First-principles data

| Formula | Space group | Case | Functional | Remark | Result |
|---|---|---|---|---|---|
| Se4V5 | #87 | +2.25% biaxial strain in the (001) plane | MVS | doubtful: the average over energy may be far from the value at the Fermi level itself, and can even change the other way | density of states N(E) averaged over approximately E_F ± 0.2 eV 0.714 states/eV per atom |
| NiAs-type AlAs | P63/mmc | - | LDA (VWN) | - | density of states N(E) averaged over approximately E_F ± 0.2 eV 0.207 states/eV per atom; average electron speed at the Fermi level 6.683 10⁵ m/s |
| CoNi2 | #12 | -3% uniaxial strain along [010], other dimensions held | PBEsol | - | density of states N(E) averaged over approximately E_F ± 0.2 eV 1.031 states/eV per atom; spin polarisation near the Fermi level -70.44 %; largest single-site spin moment (m_max) 1.629 Bohr magnetons; uniaxial stress (tension positive) -10.76 GPa |
| NbO6Sr2Ti | #225 | - | HSE06 | - | density of states N(E) averaged over approximately E_F ± 0.2 eV 0.165 states/eV per atom |
| InSnTi4 | #187 | - | vdW-DF3-opt1 | - | density of states N(E) averaged over approximately E_F ± 0.2 eV 1.069 states/eV per atom |
| AgCo4Cu | #38 | - | r2SCAN | - | density of states N(E) averaged over approximately E_F ± 0.2 eV 0.655 states/eV per atom; spin polarisation near the Fermi level -58.70 %; Hill shear modulus 55.99 GPa; aggregate Young's modulus Y (VRH) 150.6 GPa; largest single-site spin moment (m_max) 2.021 Bohr magnetons; VRH Poisson's ratio 0.345 |
| Co6NbV | #187 | on the lattice of VCrCo6 | WC | - | density of states N(E) averaged over approximately E_F ± 0.2 eV 0.804 states/eV per atom |
| Sr2Pd3Sb4 | P-4m2 | on the lattice of Sr2Ni3Sb4 | HSE06 | - | density of states N(E) averaged over approximately E_F ± 0.2 eV 0.285 states/eV per atom |
| AlFeGa | #131 | - | PBEsol | not the ground state | density of states N(E) averaged over approximately E_F ± 0.2 eV 0.717 states/eV per atom; spin polarisation near the Fermi level -40.79 %; Hill shear modulus 67.25 GPa; aggregate Young's modulus Y (VRH) 170.8 GPa; elastic tensor component C11 234.3 GPa; elastic tensor component C12 -4.62 GPa |
| VZr8 | #139 | - | r2SCAN | - | density of states N(E) averaged over approximately E_F ± 0.2 eV 1.515 states/eV per atom |
| HfTiNbPb | P4mm | - | HSE06 | - | density of states N(E) averaged over approximately E_F ± 0.2 eV 0.440 states/eV per atom; average electron speed at the Fermi level 5.202 10⁵ m/s; Hill shear modulus 56.96 GPa; aggregate Young's modulus Y (VRH) 148.3 GPa; elastic tensor component C11 185.4 GPa; elastic tensor component C12 109.2 GPa |
| Ni4Cu3 | I4/mmm | - | r2SCAN | - | density of states N(E) averaged over approximately E_F ± 0.2 eV 0.920 states/eV per atom; spin polarisation near the Fermi level -62.81 %; largest single-site spin moment (m_max) 0.647 Bohr magnetons |